Relaxed structures from a DFT study of a regular O atom near the interface of amorphous SiO2 on rutile SnO2(101)

They can include metastable forms and reference structures, such as a clean host or a free molecule. Learned potentials proposed many of the starting structures, and made any amorphous part.

A reaction's end (HO180Si40Sn50, charge +1), relaxed in r2SCAN:
271
Lattice="12.4198 0 0 1.6496 10.9909 0 0 0 26.076" pbc="T T T"
O 5.008 1.391 0.228
O 7.287 2.313 0.237
O 8.547 7.925 0.319
O 5.995 6.495 0.421
O 2.192 0.198 0.555
Sn 0.31 1.327 0.729
O 10.798 8.802 0.708
O 13.883 10.32 0.807
Sn 1.185 6.416 1.087
Sn 6.743 0.491 1.247
Sn 10.156 6.892 1.239
Sn 6.645 8.199 1.173
Sn 3.241 9.391 1.244
Sn 3.252 1.745 1.301
Sn 8.512 3.715 1.291
Sn 5.075 5.038 1.281
Sn 11.97 10.377 1.326
O 10.902 1.276 1.843
O 3.836 3.523 2.056
O 6.677 4.13 2.118
O 8.981 5.522 2.09
O 11.874 6.329 2.057
O 2.036 7.895 2.06
O 4.844 8.576 2.117
O 7.297 9.994 2.091
O 10.138 10.88 2.151
O 1.327 2.014 2.298
O 1.588 5.199 2.921
O 6.206 1.395 3.016
O 8.679 2.741 3.012
O 11.4 3.67 3.042
O 4.389 5.849 3.028
O 9.696 7.921 3.043
O 3.495 0.759 3.093
O 6.916 7.327 3.082
O 12.198 9.456 3.107
O 2.726 10.146 3.182
Sn 10.512 2.093 3.795
Sn 6.838 3.16 3.919
Sn 3.226 4.346 3.854
Sn 12.179 5.294 3.853
Sn 8.576 6.477 3.945
Sn 5.06 7.609 3.915
Sn 1.518 8.683 3.93
Sn 10.321 9.739 3.906
Sn 6.784 10.85 3.917
Sn 1.628 0.965 3.993
O 9.335 0.557 4.695
O 12.125 1.196 4.725
O 4.957 3.468 4.71
O 7.45 4.955 4.747
O 10.299 5.698 4.742
O 12.776 7.147 4.696
O 3.184 7.821 4.739
O 8.47 10.017 4.743
O 2.179 2.809 4.764
O 5.63 9.385 4.78
O 4.633 0.722 5.74
O 7.075 2.239 5.723
O 9.921 2.901 5.665
O 12.416 4.463 5.734
O 2.803 5.145 5.717
O 5.276 6.656 5.734
O 10.571 8.822 5.735
O 1.824 0.084 5.818
O 8.084 7.309 5.765
O 13.425 9.484 5.762
Sn 8.803 1.398 6.498
Sn 5.19 2.538 6.55
Sn 10.527 4.683 6.5
Sn 12.266 7.957 6.523
Sn 12.344 0.308 6.576
Sn 1.673 3.644 6.577
Sn 6.938 5.8 6.572
Sn 3.406 6.925 6.566
Sn 8.708 9.085 6.585
Sn 5.159 10.217 6.622
O 8.651 4.964 7.344
O 10.471 0.558 7.386
O 0.535 2.109 7.4
O 3.346 2.81 7.443
O 5.794 4.318 7.421
O 11.143 6.469 7.403
O 1.533 7.17 7.405
O 3.991 8.71 7.425
O 6.851 9.374 7.436
O 9.314 10.884 7.37
O 10.754 3.731 8.315
O 2.98 0.058 8.434
O 5.438 1.564 8.351
O 8.283 2.212 8.353
O 1.155 4.476 8.393
O 3.63 5.995 8.391
O 6.477 6.661 8.394
O 8.968 8.176 8.428
O 11.792 8.816 8.385
O 1.817 10.4 8.434
Sn 8.893 4.01 9.115
Sn 7.117 0.71 9.179
Sn 12.459 2.94 9.202
Sn 1.78 6.272 9.238
Sn 10.671 7.323 9.2
Sn 12.344 10.618 9.2
Sn 3.606 1.867 9.259
Sn 5.299 5.205 9.252
Sn 7.075 8.433 9.261
Sn 3.5 9.532 9.272
O 7.052 4.409 10.007
O 9.562 5.782 9.991
O 11.287 1.412 10.056
O 1.734 2.164 10.136
O 2.321 8.069 10.127
O 5.195 8.688 10.076
O 7.733 10.19 10.104
O 10.484 10.889 10.07
O 4.315 3.619 10.182
O 12.353 6.566 10.171
O 6.487 1.62 10.913
O 11.817 3.832 10.906
O 3.782 0.807 10.982
O 9.059 3.152 10.967
O 2.065 5.204 10.956
O 4.794 6.074 11.043
O 7.361 7.45 11.06
O 10.122 8.119 11.114
O 12.553 9.686 11.056
O 2.945 10.38 11.131
Sn 7.131 3.331 11.703
Sn 9.019 6.549 11.748
Sn 10.672 2.302 11.774
Sn 5.438 0.036 11.923
Sn 1.974 1.118 11.912
Sn 12.66 5.448 11.875
Sn 10.702 9.914 11.876
Sn 3.725 4.518 11.974
Sn 5.448 7.852 11.977
Sn 1.768 8.943 11.975
O 12.566 1.727 12.65
O 10.723 5.751 12.746
O 6.206 9.493 12.704
O 9.038 10.808 12.722
O 9.635 0.846 12.796
O 5.675 4.224 12.848
O 7.941 5.246 12.779
O 3.5 8.076 12.777
O 3.217 2.769 12.89
O 1.23 7.048 12.903
O 1.02 4.175 13.196
O 7.764 2.568 13.371
O 10.945 3.391 13.519
Si 8.14 1.044 13.572
O 5.24 1.192 13.567
O 3.375 5.513 13.643
O 5.939 6.84 13.618
Si 12.521 2.994 13.733
Si 6.536 5.386 13.697
Si 2.722 6.951 13.722
O 11.049 9.251 13.69
O 2.567 0.584 13.752
O 13.653 9.642 13.786
Si 3.775 1.641 14.013
Si 10.558 5.174 14.358
Si 12.314 9.464 14.675
O 10.143 6.689 14.932
O 7.983 0.793 15.137
O 9.4 4.321 15.096
O 12.022 4.976 15.127
O 0.359 2.343 15.173
O 6.848 4.962 15.213
O 2.715 7.487 15.237
O 3.773 2.003 15.636
O 12.173 8.207 15.728
O 12.182 10.716 15.728
Si 8.15 4.521 16.083
Si 10.869 7.378 16.201
H 2.092 1.471 16.329
Si 7.632 1.475 16.565
Si 12.458 2.341 16.731
O 7.888 3.06 16.716
Si 12.511 5.226 16.67
Si 2.727 6.917 16.744
O 6.058 1.225 16.92
O 1.535 5.848 16.855
Si 4.696 2.089 17.007
O 1.453 1.436 17.089
O 4.038 6.031 17.058
O 9.732 8.058 17.119
Si 10.234 0.281 17.208
O 8.475 5.634 17.2
O 11.186 1.616 17.306
O 5.086 3.627 17.283
O 11.419 6.234 17.252
O 12.556 3.781 17.402
O 8.703 0.711 17.513
O 2.595 8.157 17.795
Si 8.839 7.005 17.995
Si 4.722 4.988 18.076
O 3.722 1.491 18.201
O 7.51 7.842 18.311
O 12.36 10.333 18.428
Si 2.22 1.051 18.581
O 5.045 8.312 18.561
O 3.631 10.479 18.735
O 5.955 5.785 18.76
Si 3.581 8.859 18.885
Si 6.211 7.359 19.106
O 3.785 4.49 19.293
O 9.524 6.608 19.392
O 1.383 1.953 19.61
Si 12.417 10.491 20.04
O 3.19 8.521 20.405
O 12.084 0.336 20.491
O 9.485 0.318 20.597
O 12.479 9.014 20.635
O 6.37 7.559 20.694
Si 0.325 1.749 20.883
Si 3.867 4.571 20.904
Si 9.764 6.318 20.95
O 11.646 2.913 21.176
O 9.752 4.734 21.215
O 3.913 6.122 21.322
O 1.392 6.868 21.317
O 2.515 3.843 21.39
O 11.215 6.833 21.382
O 7.934 9.574 21.407
Si 2.917 7.371 21.523
O 5.771 1.242 21.626
O 5.122 3.785 21.602
Si 12.491 7.744 21.615
Si 7.413 8.074 21.814
O 8.647 7.042 21.86
Si 9.301 0.832 22.129
Si 10.416 3.557 22.073
O 1.239 1.716 22.221
O 9.254 2.438 22.225
Si 8.056 10.902 22.327
Si 5.181 2.451 22.537
O 7.953 0.188 22.714
Si 2.268 2.886 22.663
O 10.646 0.381 22.913
O 3.083 7.942 23
O 3.668 2.199 23.091
O 12.542 8.253 23.142
O 6.69 8.16 23.259
O 10.839 4.104 23.557
O 4.67 9.86 23.691
O 7.172 10.667 23.655
O 1.695 3.896 23.782
O 2.106 10.25 23.833
O 6.11 2.483 23.881
Si 3.27 9.138 24.067
Si 6.178 9.467 24.113
Si 11.535 0.044 24.208
O 10.297 8.437 24.394
Si 11.945 8.395 24.619
O 11.811 1.387 25.059
O 12.19 10.014 25.073
Si 10.797 4.424 25.158
Si 1.491 4.019 25.363
Si 5.856 2.589 25.471
O 3.247 8.499 25.548
O 10.324 5.901 25.582
O 12.718 7.407 25.623
O 5.1 3.968 25.697
O 12.337 4.232 25.737
Si 9.533 9.037 25.685
O 6.25 9.313 25.689
O 9.043 10.54 25.69
O 9.797 3.398 25.946
O 1.92 2.591 25.991
O 2.308 5.242 26.07

A reaction's end (HO180Si40Sn50, charge +1), relaxed in r2SCAN:
271
Lattice="12.4198 0 0 1.6496 10.9909 0 0 0 26.076" pbc="T T T"
O 2.346 5.268 0.045
O 5.024 1.399 0.229
O 7.306 2.32 0.241
O 8.557 7.94 0.321
O 6.002 6.502 0.421
O 2.2 0.211 0.56
Sn 0.317 1.341 0.747
O 10.819 8.805 0.7
O 13.89 10.333 0.805
Sn 1.181 6.451 1.081
Sn 6.651 8.205 1.177
Sn 6.752 0.497 1.252
Sn 3.267 1.75 1.311
Sn 8.524 3.722 1.298
Sn 5.078 5.046 1.282
Sn 10.155 6.907 1.25
Sn 3.249 9.411 1.266
Sn 11.978 10.386 1.335
O 10.908 1.284 1.852
O 3.847 3.528 2.061
O 6.683 4.136 2.117
O 8.985 5.531 2.093
O 11.88 6.35 2.057
O 2.035 7.915 2.065
O 4.851 8.583 2.123
O 7.301 10 2.089
O 10.143 10.879 2.154
O 1.337 2.024 2.309
O 1.591 5.212 2.924
O 6.21 1.399 3.016
O 8.684 2.744 3.015
O 11.402 3.68 3.039
O 4.394 5.856 3.028
O 9.699 7.93 3.046
O 3.5 0.758 3.096
O 6.922 7.33 3.082
O 12.204 9.46 3.112
O 2.727 10.157 3.19
Sn 10.518 2.103 3.803
Sn 6.84 3.166 3.92
Sn 3.228 4.356 3.856
Sn 12.186 5.301 3.855
Sn 5.068 7.61 3.92
Sn 1.522 8.688 3.942
Sn 10.328 9.745 3.915
Sn 6.79 10.851 3.92
Sn 1.635 0.974 4.004
Sn 8.581 6.481 3.951
O 9.34 0.562 4.697
O 12.13 1.202 4.73
O 4.96 3.472 4.709
O 7.455 4.957 4.746
O 10.304 5.701 4.742
O 12.777 7.153 4.7
O 3.189 7.824 4.741
O 8.474 10.018 4.744
O 2.185 2.816 4.767
O 5.635 9.386 4.781
O 4.634 0.722 5.738
O 7.077 2.239 5.72
O 9.923 2.906 5.666
O 12.418 4.463 5.732
O 2.804 5.149 5.718
O 5.28 6.655 5.735
O 10.574 8.822 5.738
O 1.826 0.082 5.82
O 8.086 7.31 5.767
O 13.425 9.488 5.767
Sn 8.806 1.401 6.5
Sn 5.192 2.538 6.548
Sn 10.531 4.686 6.504
Sn 12.269 7.958 6.53
Sn 12.347 0.31 6.582
Sn 1.675 3.648 6.581
Sn 6.943 5.798 6.575
Sn 3.411 6.926 6.571
Sn 8.71 9.084 6.589
Sn 5.163 10.215 6.625
O 8.654 4.96 7.347
O 10.473 0.558 7.388
O 0.537 2.111 7.4
O 3.347 2.808 7.438
O 5.797 4.316 7.418
O 11.145 6.469 7.404
O 1.535 7.17 7.406
O 3.994 8.708 7.427
O 6.853 9.37 7.437
O 9.316 10.883 7.366
O 5.439 1.558 8.343
O 10.757 3.726 8.314
O 2.977 0.057 8.427
O 8.284 2.211 8.351
O 1.152 4.477 8.393
O 3.631 5.992 8.391
O 6.477 6.658 8.393
O 8.968 8.17 8.427
O 11.791 8.814 8.387
O 1.819 10.396 8.434
Sn 8.898 4.004 9.121
Sn 7.119 0.706 9.175
Sn 12.459 2.936 9.206
Sn 1.78 6.271 9.24
Sn 10.669 7.319 9.204
Sn 12.346 10.616 9.203
Sn 3.607 1.864 9.255
Sn 5.303 5.2 9.251
Sn 7.076 8.425 9.265
Sn 3.504 9.532 9.277
O 7.055 4.402 10.008
O 9.561 5.776 9.991
O 11.29 1.406 10.062
O 1.733 2.159 10.129
O 2.324 8.066 10.129
O 5.197 8.684 10.08
O 7.738 10.181 10.098
O 10.484 10.883 10.064
O 4.314 3.618 10.168
O 12.351 6.563 10.171
O 6.487 1.613 10.9
O 11.814 3.824 10.907
O 3.777 0.785 10.96
O 9.065 3.14 10.972
O 2.059 5.201 10.951
O 4.79 6.073 11.039
O 7.358 7.432 11.058
O 10.115 8.11 11.11
O 12.551 9.678 11.056
O 2.94 10.378 11.13
Sn 7.131 3.317 11.701
Sn 10.68 2.29 11.788
Sn 9.017 6.537 11.753
Sn 5.429 0.023 11.91
Sn 1.976 1.118 11.91
Sn 12.651 5.441 11.874
Sn 10.696 9.905 11.87
Sn 3.719 4.515 11.961
Sn 5.45 7.839 11.983
Sn 1.768 8.938 11.975
O 12.571 1.732 12.661
O 10.71 5.724 12.739
O 6.225 9.472 12.705
O 9.036 10.798 12.709
O 9.634 0.831 12.805
O 3.203 2.765 12.841
O 5.668 4.212 12.833
O 7.937 5.232 12.785
O 3.499 8.074 12.79
O 1.229 7.041 12.898
O 1.016 4.186 13.199
O 7.767 2.557 13.369
O 5.248 1.206 13.517
O 10.953 3.384 13.532
Si 8.13 1.03 13.57
O 3.379 5.507 13.636
O 5.936 6.821 13.625
O 2.605 0.575 13.724
Si 6.527 5.363 13.698
Si 2.717 6.939 13.716
O 11.034 9.212 13.673
Si 12.542 2.994 13.761
O 13.641 9.618 13.789
Si 3.785 1.662 13.985
Si 10.532 5.106 14.346
Si 12.295 9.418 14.662
O 10.108 6.626 14.924
O 7.954 0.766 15.132
O 9.368 4.263 15.091
O 11.99 4.945 15.135
O 0.418 2.372 15.194
O 6.819 4.913 15.212
O 2.703 7.448 15.25
O 3.868 2.145 15.541
O 12.165 8.14 15.691
O 12.146 10.639 15.737
Si 8.121 4.455 16.078
Si 10.854 7.328 16.171
Si 7.567 1.414 16.569
Si 12.35 2.323 16.718
O 7.839 3 16.722
Si 12.469 5.169 16.68
Si 2.708 6.799 16.718
O 1.526 5.737 16.828
O 5.995 1.165 16.918
O 10.868 1.805 17.009
Si 4.645 2.059 16.957
O 4.042 5.96 17.047
Si 10.164 0.347 17.144
O 9.713 8.015 17.085
O 8.444 5.577 17.194
O 1.011 1.304 17.341
O 11.417 6.223 17.256
O 5.072 3.551 17.411
O 12.468 3.754 17.441
O 8.606 0.596 17.52
O 2.555 7.995 17.843
Si 8.819 6.962 17.955
O 3.593 1.385 18.064
Si 4.701 4.947 18.115
H 2.452 10.423 18.123
O 7.49 7.814 18.254
O 12.513 10.559 18.401
Si 2.081 1.139 18.5
O 5.056 8.362 18.55
O 3.322 10.372 18.579
O 5.908 5.794 18.794
Si 3.551 8.685 18.901
Si 6.216 7.363 19.093
O 3.731 4.527 19.337
O 9.475 6.582 19.371
O 1.582 1.87 19.825
Si 12.469 10.58 20.029
O 3.227 8.493 20.443
O 12.533 9.068 20.543
O 9.528 0.376 20.594
O 12.148 0.36 20.553
O 6.372 7.607 20.671
Si 3.849 4.566 20.947
Si 9.767 6.34 20.925
Si 0.403 1.754 20.994
O 11.717 2.928 21.213
O 9.846 4.767 21.225
O 1.374 6.907 21.322
O 11.189 6.956 21.311
O 3.899 6.111 21.396
O 7.973 9.579 21.413
O 2.508 3.839 21.451
O 5.774 1.246 21.636
O 5.122 3.782 21.609
Si 2.904 7.356 21.585
Si 12.485 7.824 21.57
O 8.629 7.022 21.844
Si 7.423 8.086 21.806
Si 9.331 0.876 22.133
Si 10.481 3.584 22.095
O 9.299 2.481 22.232
Si 8.08 10.912 22.33
O 1.236 1.737 22.382
Si 5.199 2.456 22.556
O 7.978 0.224 22.698
Si 2.293 2.908 22.75
O 10.671 0.416 22.919
O 3.061 7.959 23.041
O 3.698 2.215 23.146
O 12.52 8.343 23.094
O 6.69 8.168 23.244
O 10.893 4.127 23.581
O 4.681 9.867 23.688
O 7.197 10.665 23.656
O 1.751 3.965 23.836
O 6.145 2.491 23.887
O 2.118 10.274 23.858
Si 3.28 9.164 24.097
Si 6.191 9.472 24.111
Si 11.547 0.074 24.225
O 10.303 8.454 24.386
Si 11.953 8.428 24.595
O 11.819 1.416 25.077
O 12.191 10.041 25.071
Si 10.828 4.449 25.182
Si 1.523 4.051 25.414
Si 5.875 2.598 25.477
O 10.346 5.927 25.59
O 12.752 7.428 25.57
O 3.27 8.52 25.571
O 5.113 3.974 25.697
Si 9.547 9.048 25.686
O 6.263 9.314 25.685
O 9.059 10.552 25.693
O 12.367 4.273 25.776
O 1.936 2.607 26.009
O 9.822 3.421 25.959

A reaction's end (HO180Si40Sn50, charge +1), relaxed in r2SCAN:
271
Lattice="12.4198 0 0 1.6496 10.9909 0 0 0 26.076" pbc="T T T"
O 2.332 5.261 0.029
O 5.017 1.394 0.235
O 7.299 2.316 0.247
O 8.553 7.936 0.32
O 5.999 6.497 0.421
O 2.196 0.206 0.56
Sn 0.313 1.336 0.744
O 10.813 8.802 0.698
O 13.886 10.328 0.805
Sn 1.178 6.446 1.073
Sn 10.153 6.902 1.247
Sn 6.647 8.202 1.175
Sn 6.749 0.493 1.254
Sn 3.26 1.746 1.312
Sn 8.519 3.718 1.299
Sn 5.076 5.042 1.284
Sn 3.245 9.405 1.261
Sn 11.974 10.383 1.331
O 10.905 1.28 1.851
O 3.843 3.524 2.062
O 6.681 4.133 2.12
O 8.984 5.527 2.093
O 11.878 6.345 2.053
O 2.033 7.908 2.061
O 4.848 8.579 2.122
O 7.298 9.995 2.09
O 10.141 10.876 2.154
O 1.332 2.017 2.311
O 1.59 5.208 2.923
O 6.208 1.394 3.019
O 8.682 2.741 3.016
O 11.4 3.676 3.039
O 4.392 5.851 3.03
O 9.698 7.926 3.045
O 3.497 0.755 3.098
O 6.92 7.327 3.081
O 12.203 9.456 3.109
O 2.726 10.151 3.189
Sn 10.517 2.098 3.802
Sn 6.839 3.161 3.921
Sn 3.225 4.351 3.856
Sn 12.185 5.297 3.852
Sn 8.58 6.478 3.949
Sn 5.066 7.606 3.919
Sn 1.52 8.683 3.938
Sn 10.328 9.74 3.913
Sn 6.788 10.847 3.92
Sn 1.632 0.968 4.003
O 9.34 0.558 4.697
O 12.128 1.198 4.73
O 4.959 3.469 4.71
O 7.455 4.954 4.746
O 10.303 5.699 4.742
O 12.777 7.149 4.699
O 3.188 7.82 4.741
O 8.474 10.014 4.744
O 2.183 2.811 4.768
O 5.634 9.382 4.781
O 4.634 0.718 5.738
O 7.078 2.235 5.722
O 9.923 2.903 5.666
O 12.419 4.461 5.732
O 2.804 5.145 5.719
O 5.281 6.652 5.735
O 10.575 8.819 5.737
O 1.825 0.078 5.82
O 8.087 7.307 5.766
O 13.425 9.484 5.765
Sn 8.807 1.398 6.499
Sn 5.192 2.534 6.547
Sn 10.531 4.683 6.503
Sn 12.269 7.955 6.529
Sn 12.346 0.306 6.582
Sn 1.674 3.645 6.581
Sn 6.944 5.794 6.573
Sn 3.411 6.922 6.569
Sn 8.712 9.08 6.587
Sn 5.162 10.211 6.623
O 8.655 4.958 7.348
O 10.473 0.556 7.39
O 0.537 2.107 7.4
O 3.348 2.806 7.438
O 5.798 4.313 7.417
O 11.147 6.466 7.405
O 1.536 7.168 7.407
O 3.993 8.705 7.427
O 6.854 9.367 7.435
O 9.319 10.879 7.366
O 5.441 1.554 8.342
O 10.759 3.724 8.314
O 2.977 0.053 8.425
O 8.288 2.207 8.353
O 1.154 4.473 8.395
O 3.632 5.99 8.392
O 6.479 6.655 8.392
O 8.972 8.167 8.426
O 11.796 8.812 8.39
O 1.817 10.395 8.437
Sn 8.902 4 9.121
Sn 7.122 0.701 9.174
Sn 12.459 2.93 9.206
Sn 5.305 5.197 9.248
Sn 1.781 6.269 9.24
Sn 10.674 7.318 9.204
Sn 12.344 10.616 9.206
Sn 3.609 1.86 9.251
Sn 7.079 8.423 9.26
Sn 3.503 9.529 9.275
O 7.059 4.4 10.007
O 9.567 5.773 9.992
O 11.289 1.404 10.067
O 1.735 2.156 10.126
O 2.323 8.065 10.132
O 5.199 8.682 10.076
O 7.741 10.177 10.096
O 10.485 10.878 10.071
O 4.319 3.615 10.165
O 12.354 6.559 10.175
O 6.493 1.609 10.899
O 11.816 3.819 10.909
O 3.78 0.779 10.953
O 9.071 3.14 10.974
O 2.066 5.202 10.955
O 4.793 6.071 11.038
O 7.364 7.43 11.053
O 10.121 8.109 11.116
O 12.551 9.681 11.064
O 2.941 10.378 11.13
Sn 7.135 3.313 11.698
Sn 10.684 2.29 11.798
Sn 9.025 6.535 11.752
Sn 5.433 0.021 11.906
Sn 1.981 1.119 11.906
Sn 12.656 5.429 11.873
Sn 10.698 9.903 11.882
Sn 3.727 4.511 11.958
Sn 5.459 7.839 11.974
Sn 1.768 8.945 11.976
O 12.573 1.725 12.661
O 10.723 5.725 12.744
O 6.234 9.467 12.703
O 9.04 10.795 12.716
O 9.635 0.828 12.816
O 3.207 2.763 12.827
O 5.673 4.212 12.83
O 7.939 5.236 12.778
O 3.504 8.076 12.782
O 1.232 7.039 12.901
O 1.021 4.177 13.204
O 7.778 2.562 13.367
O 5.257 1.212 13.503
O 10.967 3.386 13.545
Si 8.127 1.033 13.577
O 3.38 5.505 13.641
O 5.929 6.821 13.619
O 2.618 0.573 13.714
Si 6.531 5.367 13.69
Si 2.722 6.938 13.691
O 11.046 9.197 13.686
Si 12.552 2.979 13.772
O 13.649 9.606 13.805
Si 3.794 1.666 13.976
Si 10.564 5.116 14.353
Si 12.298 9.433 14.677
O 10.161 6.645 14.929
O 7.936 0.778 15.137
O 9.381 4.295 15.087
O 0.428 2.347 15.195
O 6.828 4.93 15.204
O 12.023 4.95 15.15
O 2.719 7.459 15.237
O 3.878 2.173 15.516
O 12.14 10.673 15.725
O 12.191 8.175 15.756
Si 8.13 4.478 16.071
Si 10.874 7.33 16.199
Si 7.564 1.444 16.573
Si 12.434 2.259 16.745
O 7.859 3.027 16.716
Si 12.479 5.152 16.703
Si 2.722 6.814 16.688
O 5.991 1.224 16.925
Si 4.632 2.118 16.95
O 1.492 5.854 16.91
O 10.933 1.792 17.072
O 4.028 6.053 17.148
O 9.729 8.025 17.101
Si 10.174 0.359 17.154
O 8.447 5.607 17.18
O 1.069 1.201 17.314
O 5.079 3.636 17.319
O 11.41 6.197 17.274
O 12.577 3.725 17.424
O 8.617 0.637 17.516
H 1.675 8.67 17.691
O 2.542 8.223 17.783
Si 8.81 6.983 17.957
O 3.591 1.548 18.074
Si 4.728 4.96 18.137
O 7.474 7.833 18.244
O 12.453 10.472 18.383
Si 2.106 1.097 18.527
O 4.975 8.206 18.501
O 5.969 5.76 18.799
O 3.739 10.494 18.873
Si 3.664 8.926 18.998
Si 6.212 7.341 19.084
O 3.771 4.512 19.348
O 9.453 6.594 19.375
O 1.514 1.981 19.749
Si 12.47 10.568 20.011
O 3.176 8.473 20.43
O 12.127 0.389 20.507
O 12.572 9.055 20.538
O 9.517 0.339 20.588
O 6.348 7.639 20.655
Si 0.393 1.788 20.93
Si 9.748 6.348 20.929
Si 3.862 4.565 20.959
O 11.699 2.95 21.2
O 9.825 4.778 21.23
O 1.359 6.881 21.336
O 11.168 6.978 21.307
O 3.903 6.116 21.391
O 7.965 9.583 21.41
O 2.514 3.853 21.454
O 5.77 1.247 21.637
O 5.13 3.788 21.633
Si 2.889 7.344 21.582
Si 12.48 7.82 21.573
O 8.6 7.024 21.839
Si 7.403 8.096 21.799
Si 9.326 0.866 22.119
Si 10.464 3.584 22.084
O 9.288 2.472 22.205
O 1.226 1.735 22.326
Si 8.075 10.914 22.33
Si 5.189 2.45 22.562
O 7.974 0.22 22.697
Si 2.278 2.894 22.727
O 10.664 0.415 22.913
O 3.054 7.958 23.034
O 3.683 2.204 23.137
O 12.513 8.346 23.094
O 6.667 8.171 23.235
O 10.869 4.119 23.577
O 4.67 9.871 23.691
O 7.192 10.662 23.656
O 1.726 3.936 23.827
O 6.133 2.479 23.895
O 2.109 10.272 23.857
Si 3.271 9.162 24.092
Si 6.18 9.474 24.109
Si 11.54 0.076 24.217
O 10.296 8.453 24.385
Si 11.947 8.431 24.594
O 11.814 1.414 25.075
O 12.184 10.044 25.07
Si 10.815 4.442 25.176
Si 1.509 4.04 25.402
Si 5.868 2.592 25.483
O 10.336 5.921 25.587
O 12.744 7.428 25.569
O 3.262 8.514 25.566
O 5.108 3.969 25.701
Si 9.541 9.045 25.686
O 6.257 9.309 25.682
O 9.052 10.548 25.694
O 12.354 4.266 25.769
O 1.926 2.603 26.013
O 9.812 3.415 25.957
